Simulation summary

Task: estimate the r²SCAN+rVV10 result for a shorted capacitor of wurtzite AlN (0001) between Ti-ended TiN(111) electrodes (8 cation planes thick, rock-salt TiN strained to fit the film, abrupt single-domain model, with 1/3 N removed for each outermost cation at its top interface, polarized toward the top interface, at the interface that the polarization points toward) (remark: not checked against measurements; the film reconstructed here).
Answer: areal density of contacts from the film's Al to the electrode's Ti 36.0 per nm², shortest length of contacts from the film's Al to the electrode's Ti 2.82 Å and mean length of contacts from the film's Al to the electrode's Ti 2.85 Å